Computed values

We ran r2SCAN + harmonic transition-state theory on F migration by the interstitial mechanism in Ti2N (P42/mnm) (in the fastest direction, along [001]) (remark: not checked against measurements) and found that its log₁₀ D (D in m²/s) at 100 °C is -9.1, its log₁₀ D (D in m²/s) at 400 °C is -8.3, its log₁₀ D (D in m²/s) at 800 °C is -7.9, its activation energy for diffusion from the Arrhenius slope at 400 °C is 0.14 eV and its base-10 logarithm of the Arrhenius prefactor for diffusion in m²/s at 400 °C is -7.2.

We ran RPBE + harmonic transition-state theory on rescaled r2SCAN geometries and vibrations on F_i diffusion in dinickel silicide (Ni2Si) (Pnma, no. 62) (along [010], the fastest diffusion direction) (remark: not checked against measurements; most of the impurity would be trapped at vacancies, so a measured diffusivity would be lower) and found that its log₁₀ D (D in m²/s) at 100 °C is -10.5, its log₁₀ D (D in m²/s) at 400 °C is -9.0, its log₁₀ D (D in m²/s) at 800 °C is -8.2, its activation energy for diffusion from the Arrhenius slope at 400 °C is 0.26 eV and its base-10 logarithm of the Arrhenius prefactor for diffusion in m²/s at 400 °C is -7.0.

When C_i diffusion in cobalt aluminide (CoAl) (Pm-3m, no. 221) is calculated with r2SCAN + harmonic transition-state theory (remark: not checked against measurements; run without spin, though r2SCAN would give the crystal moments), the log₁₀ D (D in m²/s) at 100 °C is -15.6, the log₁₀ D (D in m²/s) at 400 °C is -11.6, the log₁₀ D (D in m²/s) at 800 °C is -9.6, the activation energy for diffusion from the Arrhenius slope at 400 °C is 0.68 eV and the base-10 logarithm of the Arrhenius prefactor for diffusion in m²/s at 400 °C is -6.4.

We ran PBEsol + harmonic transition-state theory on rescaled r2SCAN geometries and vibrations on O_i diffusion in tantalum nitride (TaN) (P-62m, no. 189) (kick-out path with O replacing lattice N, fastest axis [001]) (remark: not checked against measurements; a lower path may have been missed) and found that its log₁₀ D (D in m²/s) at 100 °C is -69.5, its log₁₀ D (D in m²/s) at 400 °C is -40.9, its log₁₀ D (D in m²/s) at 800 °C is -27.6, its activation energy for diffusion from the Arrhenius slope at 400 °C is 4.77 eV and its base-10 logarithm of the Arrhenius prefactor for diffusion in m²/s at 400 °C is -5.2.

We ran PBEsol + harmonic transition-state theory on rescaled r2SCAN geometries and vibrations on one hydrogen atom introduced into the amorphous WN structure (averaged over structural models, excluding tunneling) (remark: not checked against measurements; for H in metallic glasses such barriers are mostly above the measured ones; a learned potential made the glass; may be off by several orders of magnitude) and found that its log10 diffusivity (m²/s, 25 °C) is -27.8, its log10 diffusivity (m²/s, 100 °C) is -23.5 and its log10 diffusivity (m²/s, 400 °C) is -15.8.

We ran PBEsol + harmonic transition-state theory on rescaled r2SCAN geometries and vibrations on O_i diffusion in ruthenium (Ru) (P63/mmc, no. 194) (along [001], the fastest diffusion direction) (remark: the same calculation in r2SCAN missed its lab check on diffusivities; reaching this path from the most stable site may cost more) and found that its log₁₀ D (D in m²/s) at 100 °C is -20.9, its log₁₀ D (D in m²/s) at 400 °C is -14.5, its log₁₀ D (D in m²/s) at 800 °C is -11.5, its activation energy for diffusion from the Arrhenius slope at 400 °C is 1.07 eV and its base-10 logarithm of the Arrhenius prefactor for diffusion in m²/s at 400 °C is -6.5.

When Cl_i diffusion in rhodium (Rh) (Fm-3m, no. 225) is calculated with RPBE + harmonic transition-state theory on rescaled r2SCAN geometries and vibrations (remark: not checked against measurements; the small cell strains the interstitial, raising its energy; the small cell strains the saddle, raising its energy; most of the impurity would be trapped at vacancies, so a measured diffusivity would be lower), the log₁₀ D (D in m²/s) at 100 °C is -23.2, the log₁₀ D (D in m²/s) at 400 °C is -15.6, the log₁₀ D (D in m²/s) at 800 °C is -12.1, the activation energy for diffusion from the Arrhenius slope at 400 °C is 1.26 eV and the base-10 logarithm of the Arrhenius prefactor for diffusion in m²/s at 400 °C is -6.2.

We ran RPBE + harmonic transition-state theory on rescaled r2SCAN geometries and vibrations on one oxygen atom introduced into the amorphous Al60Ti40 structure (averaged over structural models, excluding tunneling) (remark: not checked against measurements; for H in metallic glasses such barriers are mostly above the measured ones; a learned potential made the glass; may be off by several orders of magnitude) and found that its log10 diffusivity (m²/s, 25 °C) is -34.9, its log10 diffusivity (m²/s, 100 °C) is -29.2 and its log10 diffusivity (m²/s, 400 °C) is -19.1.

When H_i diffusion in aluminum (Al) (Fm-3m, no. 225) (without tunneling correction) is calculated with r2SCAN+rVV10 + harmonic transition-state theory on rescaled r2SCAN geometries and vibrations (remark: the same calculation in r2SCAN missed its lab check on activation energies), the log₁₀ D (D in m²/s) at 100 °C is -9.1, the log₁₀ D (D in m²/s) at 400 °C is -7.9, the log₁₀ D (D in m²/s) at 800 °C is -7.4, the activation energy for diffusion from the Arrhenius slope at 400 °C is 0.19 eV and the base-10 logarithm of the Arrhenius prefactor for diffusion in m²/s at 400 °C is -6.5.

When I_i diffusion in tungsten (W) (Im-3m, no. 229) is calculated with r2SCAN + harmonic transition-state theory (remark: not checked against measurements; the small cell strains the interstitial, raising its energy; the small cell strains the saddle, raising its energy; most of the impurity would be trapped at vacancies, so a measured diffusivity would be lower), the log₁₀ D (D in m²/s) at 100 °C is -13.0, the log₁₀ D (D in m²/s) at 400 °C is -10.5, the log₁₀ D (D in m²/s) at 800 °C is -9.4, the activation energy for diffusion from the Arrhenius slope at 400 °C is 0.42 eV and the base-10 logarithm of the Arrhenius prefactor for diffusion in m²/s at 400 °C is -7.4.

When B_i diffusion in titanium aluminide (TiAl) (P4/mmm, no. 123) (along [001], the fastest diffusion direction) is calculated with r2SCAN + harmonic transition-state theory (remark: not checked against measurements; run without spin, though r2SCAN would give the crystal moments), the log₁₀ D (D in m²/s) at 100 °C is -35.3, the log₁₀ D (D in m²/s) at 400 °C is -21.9, the log₁₀ D (D in m²/s) at 800 °C is -15.6, the activation energy for diffusion from the Arrhenius slope at 400 °C is 2.24 eV and the base-10 logarithm of the Arrhenius prefactor for diffusion in m²/s at 400 °C is -5.1.

We ran r2SCAN + harmonic transition-state theory on H_i diffusion in tantalum diboride (TaB2) (P6/mmm, no. 191) (tunneling neglected, along the fastest diffusion direction, which lies in the (001) plane) (remark: not checked against measurements; the real crystal is probably full of vacancies, unlike this ideal one; most of the impurity would be trapped at vacancies, so a measured diffusivity would be lower) and found that its log₁₀ D (D in m²/s) at 100 °C is -12.3, its log₁₀ D (D in m²/s) at 400 °C is -9.7, its log₁₀ D (D in m²/s) at 800 °C is -8.5, its activation energy for diffusion from the Arrhenius slope at 400 °C is 0.43 eV and its base-10 logarithm of the Arrhenius prefactor for diffusion in m²/s at 400 °C is -6.5.

We ran r2SCAN+rVV10 + harmonic transition-state theory on rescaled r2SCAN geometries and vibrations on Cl_i diffusion in ruthenium aluminide (RuAl) (Pm-3m, no. 221) (remark: not checked against measurements; the small cell strains the saddle, raising its energy; most of the impurity would be trapped at vacancies, so a measured diffusivity would be lower) and found that its log₁₀ D (D in m²/s) at 100 °C is -26.0, its log₁₀ D (D in m²/s) at 400 °C is -17.2, its log₁₀ D (D in m²/s) at 800 °C is -13.1, its activation energy for diffusion from the Arrhenius slope at 400 °C is 1.46 eV and its base-10 logarithm of the Arrhenius prefactor for diffusion in m²/s at 400 °C is -6.3.

We ran r2SCAN+rVV10 + harmonic transition-state theory on rescaled r2SCAN geometries and vibrations on C_i diffusion in platinum (Pt) (Fm-3m, no. 225) (remark: the same calculation in r2SCAN missed its lab check on diffusivities; run without spin, though r2SCAN would give the crystal moments) and found that its log₁₀ D (D in m²/s) at 100 °C is -21.7, its log₁₀ D (D in m²/s) at 400 °C is -14.8, its log₁₀ D (D in m²/s) at 800 °C is -11.6, its activation energy for diffusion from the Arrhenius slope at 400 °C is 1.15 eV and its base-10 logarithm of the Arrhenius prefactor for diffusion in m²/s at 400 °C is -6.2.

We ran PBEsol + harmonic transition-state theory on rescaled r2SCAN geometries and vibrations on O migration by the interstitial mechanism in TiAl3 (I4/mmm) (in the slowest direction, nearly isotropic) (remark: not checked against measurements) and found that its log₁₀ D (D in m²/s) at 100 °C is -12.6, its log₁₀ D (D in m²/s) at 400 °C is -9.7, its log₁₀ D (D in m²/s) at 800 °C is -8.5, its activation energy for diffusion from the Arrhenius slope at 400 °C is 0.45 eV and its base-10 logarithm of the Arrhenius prefactor for diffusion in m²/s at 400 °C is -6.3.

We ran PBEsol + harmonic transition-state theory on rescaled r2SCAN geometries and vibrations on H_i diffusion in osmium (Os) (P63/mmc, no. 194) (parallel to [001] (direction of maximum diffusivity), quantum tunneling not included) (remark: the same calculation in r2SCAN missed its lab check on activation energies) and found that its log₁₀ D (D in m²/s) at 100 °C is -14.3, its log₁₀ D (D in m²/s) at 400 °C is -10.7, its log₁₀ D (D in m²/s) at 800 °C is -9.1, its activation energy for diffusion from the Arrhenius slope at 400 °C is 0.58 eV and its base-10 logarithm of the Arrhenius prefactor for diffusion in m²/s at 400 °C is -6.3.

We ran PBEsol + harmonic transition-state theory on rescaled r2SCAN geometries and vibrations on S migration by the interstitial mechanism in RuSi (Pm-3m) (remark: not checked against measurements; the small cell strains the interstitial, raising its energy; the small cell strains the saddle, raising its energy; most of the impurity would be trapped at vacancies, so a measured diffusivity would be lower) and found that its log₁₀ D (D in m²/s) at 100 °C is -20.9, its log₁₀ D (D in m²/s) at 400 °C is -14.7, its log₁₀ D (D in m²/s) at 800 °C is -11.8, its activation energy for diffusion from the Arrhenius slope at 400 °C is 1.03 eV and its base-10 logarithm of the Arrhenius prefactor for diffusion in m²/s at 400 °C is -7.0.

When O_i diffusion in zirconium (Zr) (P63/mmc, no. 194) (direction of maximum diffusivity, only weakly anisotropic) is calculated with RPBE + harmonic transition-state theory on rescaled r2SCAN geometries and vibrations (remark: the same calculation in r2SCAN missed its lab check on diffusivities), the log₁₀ D (D in m²/s) at 100 °C is -29.5, the log₁₀ D (D in m²/s) at 400 °C is -19.1, the log₁₀ D (D in m²/s) at 800 °C is -14.2, the activation energy for diffusion from the Arrhenius slope at 400 °C is 1.73 eV and the base-10 logarithm of the Arrhenius prefactor for diffusion in m²/s at 400 °C is -6.1.

We ran r2SCAN + harmonic transition-state theory on Ar_i diffusion in copper dialuminide (CuAl2) (I4/mcm, no. 140) (along [001], the fastest diffusion direction) (remark: not checked against measurements; the small cell strains the interstitial, raising its energy; the small cell strains the saddle, raising its energy; one saddle of the network is mostly a move of host atoms, with an assumed prefactor; most of the impurity would be trapped at vacancies, so a measured diffusivity would be lower) and found that its log₁₀ D (D in m²/s) at 100 °C is -11.1, its log₁₀ D (D in m²/s) at 400 °C is -9.3, its log₁₀ D (D in m²/s) at 800 °C is -8.5, its activation energy for diffusion from the Arrhenius slope at 400 °C is 0.29 eV and its base-10 logarithm of the Arrhenius prefactor for diffusion in m²/s at 400 °C is -7.1.

When O_i diffusion in trinickel aluminide (Ni3Al) (Pm-3m, no. 221) is calculated with RPBE + harmonic transition-state theory on rescaled r2SCAN geometries and vibrations (remark: not checked against measurements; run without spin, though r2SCAN would give the crystal moments), the log₁₀ D (D in m²/s) at 100 °C is -16.1, the log₁₀ D (D in m²/s) at 400 °C is -11.8, the log₁₀ D (D in m²/s) at 800 °C is -9.8, the activation energy for diffusion from the Arrhenius slope at 400 °C is 0.72 eV and the base-10 logarithm of the Arrhenius prefactor for diffusion in m²/s at 400 °C is -6.4.

We ran r2SCAN+rVV10 + harmonic transition-state theory on rescaled r2SCAN geometries and vibrations on N_i diffusion in copper (Cu) (Fm-3m, no. 225) (remark: the same calculation in r2SCAN missed its lab check on diffusivities) and found that its log₁₀ D (D in m²/s) at 100 °C is -20.9, its log₁₀ D (D in m²/s) at 400 °C is -14.1, its log₁₀ D (D in m²/s) at 800 °C is -10.9, its activation energy for diffusion from the Arrhenius slope at 400 °C is 1.15 eV and its base-10 logarithm of the Arrhenius prefactor for diffusion in m²/s at 400 °C is -5.5.

When Ar migration by the interstitial mechanism in Al3Sc (Pm-3m) (at rest Ar takes a site of Al and pushes that atom out) is calculated with r2SCAN+rVV10 + harmonic transition-state theory on rescaled r2SCAN geometries and vibrations (remark: not checked against measurements; the small cell strains the interstitial, raising its energy; most of the impurity would be trapped at vacancies, so a measured diffusivity would be lower), the log₁₀ D (D in m²/s) at 100 °C is -32.8, the log₁₀ D (D in m²/s) at 400 °C is -21.3, the log₁₀ D (D in m²/s) at 800 °C is -16.0, the activation energy for diffusion from the Arrhenius slope at 400 °C is 1.91 eV and the base-10 logarithm of the Arrhenius prefactor for diffusion in m²/s at 400 °C is -7.0.

When H_i diffusion in cobalt (Co) (P63/mmc, no. 194) (ferromagnetic, no tunneling, in the fastest direction, nearly isotropic) is calculated with r2SCAN + harmonic transition-state theory on rescaled RPBE geometries and vibrations (remark: the same calculation in RPBE missed its lab check on activation energies; this functional tends to overestimate metals' moments), the log₁₀ D (D in m²/s) at 100 °C is -14.5, the log₁₀ D (D in m²/s) at 400 °C is -10.7, the log₁₀ D (D in m²/s) at 800 °C is -9.0, the activation energy for diffusion from the Arrhenius slope at 400 °C is 0.62 eV and the base-10 logarithm of the Arrhenius prefactor for diffusion in m²/s at 400 °C is -6.1.

We ran PBEsol + harmonic transition-state theory on rescaled r2SCAN geometries and vibrations on O_i diffusion in IrAl (Pm-3m, no. 221) (remark: not checked against measurements; the real crystal is probably full of vacancies, unlike this ideal one; most of the impurity would be trapped at vacancies, so a measured diffusivity would be lower) and found that its log₁₀ D (D in m²/s) at 100 °C is -10.6, its log₁₀ D (D in m²/s) at 400 °C is -8.9, its log₁₀ D (D in m²/s) at 800 °C is -8.1, its activation energy for diffusion from the Arrhenius slope at 400 °C is 0.27 eV and its base-10 logarithm of the Arrhenius prefactor for diffusion in m²/s at 400 °C is -6.9.

When H_i diffusion in ditungsten carbide (W2C) (P-31m, no. 162) (tunneling neglected, along the fastest diffusion direction, which lies in the (001) plane) is calculated with r2SCAN+rVV10 + harmonic transition-state theory on rescaled r2SCAN geometries and vibrations (remark: not checked against measurements; most of the impurity would be trapped at vacancies, so a measured diffusivity would be lower; reaching this path from the most stable site may cost more), the log₁₀ D (D in m²/s) at 100 °C is -12.5, the log₁₀ D (D in m²/s) at 400 °C is -10.0, the log₁₀ D (D in m²/s) at 800 °C is -8.9, the activation energy for diffusion from the Arrhenius slope at 400 °C is 0.40 eV and the base-10 logarithm of the Arrhenius prefactor for diffusion in m²/s at 400 °C is -7.0.

We ran PBEsol + harmonic transition-state theory on rescaled r2SCAN geometries and vibrations on H migration by the interstitial mechanism in Ti (P63/mmc) (no tunneling, in the fastest direction, nearly isotropic) (remark: the same calculation in r2SCAN missed its lab check on activation energies) and found that its log₁₀ D (D in m²/s) at 100 °C is -13.9, its log₁₀ D (D in m²/s) at 400 °C is -10.4, its log₁₀ D (D in m²/s) at 800 °C is -8.8, its activation energy for diffusion from the Arrhenius slope at 400 °C is 0.58 eV and its base-10 logarithm of the Arrhenius prefactor for diffusion in m²/s at 400 °C is -6.0.

We ran r2SCAN + harmonic transition-state theory on O_i diffusion in gold (Au) (Fm-3m, no. 225) (remark: this method missed its lab check on diffusivities; most of the impurity would be trapped at vacancies, so a measured diffusivity would be lower) and found that its log₁₀ D (D in m²/s) at 100 °C is -13.6, its log₁₀ D (D in m²/s) at 400 °C is -10.3, its log₁₀ D (D in m²/s) at 800 °C is -8.8, its activation energy for diffusion from the Arrhenius slope at 400 °C is 0.54 eV and its base-10 logarithm of the Arrhenius prefactor for diffusion in m²/s at 400 °C is -6.3.

We ran PBEsol + harmonic transition-state theory on rescaled r2SCAN geometries and vibrations on an extra B atom in amorphous Ta2N (mean over cells, no tunneling) (remark: not checked against measurements; an unconverged hop may be higher; for H in metallic glasses such barriers are mostly above the measured ones; a learned potential made the glass; may be off by several orders of magnitude) and found that its log10 diffusivity (m²/s, 25 °C) is -56.4, its log10 diffusivity (m²/s, 100 °C) is -46.4 and its log10 diffusivity (m²/s, 400 °C) is -28.6.

When H_i diffusion in nickel monosilicide (NiSi) (Pnma, no. 62) (over-barrier hopping only, D_min direction [100]) is calculated with RPBE + harmonic transition-state theory on rescaled r2SCAN geometries and vibrations (remark: not checked against measurements), the log₁₀ D (D in m²/s) at 100 °C is -11.5, the log₁₀ D (D in m²/s) at 400 °C is -9.0, the log₁₀ D (D in m²/s) at 800 °C is -7.9, the activation energy for diffusion from the Arrhenius slope at 400 °C is 0.41 eV and the base-10 logarithm of the Arrhenius prefactor for diffusion in m²/s at 400 °C is -5.9.

We ran r2SCAN + harmonic transition-state theory on F migration by the interstitial mechanism in TaSi2 (P6222) (in the fastest direction, nearly isotropic) (remark: not checked against measurements; most of the impurity would be trapped at vacancies, so a measured diffusivity would be lower) and found that its log₁₀ D (D in m²/s) at 100 °C is -14.4, its log₁₀ D (D in m²/s) at 400 °C is -10.9, its log₁₀ D (D in m²/s) at 800 °C is -9.3, its activation energy for diffusion from the Arrhenius slope at 400 °C is 0.56 eV and its base-10 logarithm of the Arrhenius prefactor for diffusion in m²/s at 400 °C is -6.7.

We ran PBEsol + harmonic transition-state theory on rescaled r2SCAN geometries and vibrations on one oxygen atom introduced into the amorphous W4N structure (averaged over structural models, excluding tunneling) (remark: not checked against measurements; the glass itself settled at a site, which makes this unsure; a most stable site has a host atom moved to another place, and a lower one may have been missed; for H in metallic glasses such barriers are mostly above the measured ones; a learned potential made the glass; may be off by several orders of magnitude) and found that its log10 diffusivity (m²/s, 25 °C) is -42.6, its log10 diffusivity (m²/s, 100 °C) is -35.4 and its log10 diffusivity (m²/s, 400 °C) is -22.5.

We ran r2SCAN + harmonic transition-state theory on H migration by the interstitial mechanism in AuAl2 (Fm-3m) (no tunneling) (remark: not checked against measurements; rough, as the barrier is comparable to kT) and found that its log₁₀ D (D in m²/s) at 100 °C is -8.1, its log₁₀ D (D in m²/s) at 400 °C is -7.9, its log₁₀ D (D in m²/s) at 800 °C is -7.8, its activation energy for diffusion from the Arrhenius slope at 400 °C is 0.03 eV and its base-10 logarithm of the Arrhenius prefactor for diffusion in m²/s at 400 °C is -7.6.